According to DFT (PBEsol), Ru/Rh(100), single adatom at a close-packed step (remark: the same calculation in r2SCAN+rVV10 missed its lab check on barriers; functionals disagree on its spin) has a hop barrier on the terrace at the top of the step of 1.156 eV, a hopping activation energy along the base of the step of 0.942 eV, an E$_a$ for step descent by hopping (initial state at the upper step edge) of 1.598 eV, an Ehrlich–Schwoebel barrier for hopping (step-descent saddle energy minus terrace saddle energy) of 0.600 eV, an exchange barrier for interlayer transport down the step, measured from the upper-edge site of 0.877 eV and an Ehrlich–Schwöbel barrier via atomic exchange (saddle-point energy at the step minus that on the terrace) of -0.121 eV.